Simulation summary

a (001)-oriented CoGa2 surface (#123) (17.1 Å thick film) was studied in DFT-PBE, where its N(E) within ~0.2 eV of EF equals 0.557 states/eV per atom.
Within DFT-PBE, a (100)-oriented RuCoNiCu surface (#119) (5.3 Å thick film) is found to have a N(E) within ~0.2 eV of EF of 1.809 states/eV per atom.
A (110)-oriented film of AuInSn2 (thickness ≈ 7 Å, indices referred to the ordered cell, Ag substituted for the outermost In) was studied in DFT-PBEsol (remark: doubtful), where its N(E) within ~0.2 eV of EF equals 0.483 states/eV per atom.
IrRh5 (#12) was studied in r²SCAN+SOC, where its N(E) within ~0.2 eV of EF equals 1.252 states/eV per atom.
a (11-20)-oriented LaY surface (#187) (5.4 Å thick film) was studied in DFT-PBEsol, where its N(E) within ~0.2 eV of EF equals 2.022 states/eV per atom.
a (11-20)-oriented La2CoNi surface (#160) (6.0 Å thick film) was studied in DFT-PBE (remark: doubtful: the cell's symmetry or starting geometry may have kept it from a lower structure), where its N(E) within ~0.2 eV of EF equals 1.091 states/eV per atom.
Within DFT-r2SCAN, the (010) surface of Zr2NbMoC4 (C2/m) (4.8 Å film) is found to have a N(E) within ~0.2 eV of EF of 0.447 states/eV per atom.
Within DFT-PBEsol, the (100) surface of AgAuPdSn (Pmn21) (4.7 Å film) is found to have a N(E) within ~0.2 eV of EF of 0.480 states/eV per atom.
Within DFT-r2SCAN, a two-dimensional (2D) nanosheet of 2H-tantalum disulfide (4-layer stack) is found to have a N(E) within ~0.2 eV of EF of 0.719 states/eV per atom.
A two-dimensional (2D) nanosheet of titanium disulfide (#164) (layer number N = 1) was studied in PBE+D3(BJ) (remark: doubtful), where its N(E) within ~0.2 eV of EF equals 0.153 states/eV per atom.
a (110)-oriented Fe2CoNi surface (#47) (6.2 Å thick film) was studied in DFT-PBEsol, where its N(E) within ~0.2 eV of EF equals 0.904 states/eV per atom, its spin polarization near EF equals -71.68 % and its largest local spin magnetic moment μ_spin equals 2.874 μB.
A (010)-oriented film of TaNbN2 (thickness ≈ 12 Å, indices referred to the ordered cell, C substituted for the outermost N) was studied in DFT-PBE, where its N(E) within ~0.2 eV of EF equals 0.341 states/eV per atom.
Within DFT-r2SCAN, a (010)-oriented Hf4CN3 surface (#12) (4.8 Å thick film) is found to have a N(E) within ~0.2 eV of EF of 0.528 states/eV per atom.
Within DFT-r2SCAN, a (100)-oriented tetrapalladium sulfide surface (#114) (7.7 Å thick film) is found to have a N(E) within ~0.2 eV of EF of 0.631 states/eV per atom.
Within WC, CdPb (#187) is found to have a N(E) within ~0.2 eV of EF of 0.452 states/eV per atom.
Within DFT-PBE, a (100)-oriented film of silica (ca. 8 Å thick, outermost oxygen exchanged for selenium) is found to have a N(E) within ~0.2 eV of EF of 0.085 states/eV per atom.
Within PBEsol+SOC, the (111) surface of Au3Zn (Pm-3m) (4.6 Å film) (remark: doubtful: the k-mesh, or the interpolation on it, may be too coarse) is found to have a N(E) within ~0.2 eV of EF of 0.440 states/eV per atom.
Within DFT-r2SCAN, a (0001)-oriented film of silver (slab thickness of about 7 Å) is found to have a N(E) within ~0.2 eV of EF of 0.287 states/eV per atom.
a (110)-oriented Fe2PtNi surface (#47) (4.2 Å thick film) was studied in DFT-PBE, where its N(E) within ~0.2 eV of EF equals 1.085 states/eV per atom, its spin polarization near EF equals -63.11 % and its largest local spin magnetic moment μ_spin equals 3.019 μB.
The (001) surface of HfNbO4 (I41/a) (10.4 Å film) was studied in DFT-r2SCAN, where its N(E) within ~0.2 eV of EF equals 0.543 states/eV per atom.
Within DFT (LDA), the (100) surface of orthorhombic PtSi (Pnma) (5.6 Å film) is found to have a N(E) within ~0.2 eV of EF of 0.551 states/eV per atom.
a (110)-oriented CoNi2Al3 surface (#123) (4.0 Å thick film) was studied in DFT (LDA), where its N(E) within ~0.2 eV of EF equals 0.867 states/eV per atom.
a (010)-oriented CoWP surface (#62) (7.5 Å thick film) was studied in DFT-PBEsol, where its N(E) within ~0.2 eV of EF equals 0.998 states/eV per atom.
Within r²SCAN+rVV10, a two-dimensional (2D) nanosheet of lanthanum diiodide (#139) (3-layer stack) is found to have a N(E) within ~0.2 eV of EF of 0.361 states/eV per atom.